{"compound": "TiIr", "space_group": "P4/mmm", "system": "-1.6% uniaxial strain along [110]", "method": "HSEsol", "density of states within about 0.2 eV of the Fermi level [states/eV per atom]": 0.582, "mean Fermi velocity [10⁵ m/s]": 5.931, "energy relative to the unstrained cell [meV/atom]": 2.486, "uniaxial stress, positive in tension [GPa]": -3.062}
{"compound": "Al3In2As2Sb3", "space_group": "Cm", "method": "optB88-vdW", "hole mass (harmonic mean over directions) [m_e]": 0.110}
{"compound": "ordered Cd0.5Zn0.5S", "space_group": "P3m1", "system": "-1% (0001) biaxial strain", "method": "PBE0@PBE", "computed smallest direct gap [eV]": 3.101}
{"compound": "PbSiGe6", "space_group": "I-4", "system": "-2.25% (110) biaxial strain", "method": "GGA-PBEsol", "density of states within about 0.2 eV of the Fermi level [states/eV per atom]": 0.038, "energy relative to the unstrained cell [meV/atom]": 10.83, "mean in-plane stress, positive in tension [GPa]": -3.198}
{"compound": "Ba2CaB2Se6", "space_group": "C2/m", "method": "r2SCAN0", "computed smallest direct gap [eV]": 3.534}
{"compound": "ScIn3AlN5", "space_group": "Imm2", "method": "r2SCAN+SOC", "formation energy [eV per atom]": -0.69}
{"compound": "Ag4SnSiS6", "space_group": "Cm", "method": "r2SCAN meta-GGA", "volume [Å³ per atom]": 22.8}
{"compound": "Y2ZrN3", "space_group": "P-3m1", "method": "MACE-MPA-0 (machine-learned potential)", "formation energy [eV per atom]": -1.76}
{"compound": "Ga2AlPSe3", "space_group": "Cm", "method": "PET-MAD-S 1.6 (machine-learned potential)", "formation energy [eV per atom]": -0.74}
{"compound": "cubic Pb2ScNbO6", "method": "SCAN+rVV10", "formation energy [eV per atom]": -2.56}
{"compound": "FeMoB2", "space_group": "Amm2", "method": "SevenNet-0 (machine-learned potential)", "shear modulus (Hill average) [GPa]": 52.69, "Young's modulus (Hill average) [GPa]": 147.7, "Poisson's ratio (Hill average)": 0.402, "longitudinal speed of sound in a polycrystal [km/s]": 6.491, "transverse speed of sound in a polycrystal [km/s]": 2.631, "elastic Debye temperature [K]": 419.4}
{"compound": "ScAg3As2O8", "space_group": "C2/m", "system": "+2.4% (100) biaxial strain, out-of-plane dimension fixed", "method": "r2SCAN meta-GGA", "energy relative to the unstrained cell [meV/atom]": 8.397, "mean in-plane stress, positive in tension [GPa]": 4.341}